{"compound": "corundum (aluminium oxide)", "system": "calcium replacing aluminum complexed with germanium replacing aluminum, charge +2, spin 1, about C1 symmetry, nucleus: Al with 6 O at 1.80 to 2.19 Å, 2.19 Å from the atom with the most spin", "method": "PBEsol on HSE06 geometries", "remark": "the isotropic part lacks core polarization", "isotropic ²⁷Al hyperfine coupling a [MHz]": -6.85, "axial ²⁷Al hyperfine coupling b (A∥ = a + 2b) [MHz]": 0.08}
{"compound": "wurtzite aluminum nitride", "space_group": "P63mc", "system": "antimony replacing nitrogen, charge +1, spin 1/2, about C3v symmetry, nucleus: Al with 4 N at 1.88 to 1.89 Å, 4.56 Å from the atom with the most spin, mean of 6 alike", "method": "HSE06 hybrid DFT", "remark": "the isotropic part lacks core polarization", "isotropic ²⁷Al hyperfine coupling a [MHz]": 0.49, "axial ²⁷Al hyperfine coupling b (A∥ = a + 2b) [MHz]": 0.35}